Computed values

Q: What does r2SCAN+rVV10 give for RbPaSeS2 (space group P4/mmm)?
A: The 4p-projected electron count per Rb site in the occupied bands is 6.0, the Rb 4p-band center vs. VBM (occupied states) is -10.39 eV, the 6d-projected electron count per Pa site in the occupied bands is 2.8, the 5f-projected electron count per Pa site in the occupied bands is 1.7, the Pa 5f-band center vs. VBM (occupied states) is -1.65 eV and the 4p-projected electron count per Se site in the occupied bands is 4.5.